Ag3PO4 (P-43n): theory against experiment

Formation energy. Calculations give -1.218 eV/atom with LDA, -0.953 eV/atom with revPBE, -1.222 eV/atom with r2SCAN, -1.041 eV/atom with PBE+D3, -1.155 eV/atom with HSE06, -1.179 eV/atom with optB88-vdW, -1.166 eV/atom with PBE0, -1.386 eV/atom with LAK, -1.119 eV/atom with rev-vdW-DF2, -0.959 eV/atom with RPBE, -1.071 eV/atom with vdW-DF-cx, -1.059 eV/atom with PBEsol, -1.041 eV/atom with PBE and -1.173 eV/atom with HSEsol. Experiment gives -990 kJ/mol, or -1.28 eV/atom (formation enthalpy, cubic, 298 K), -1005 kJ/mol, or -1.302 eV/atom (formation enthalpy, 298 K) and -988.31 kJ/mol, or -1.2804 eV/atom (formation enthalpy).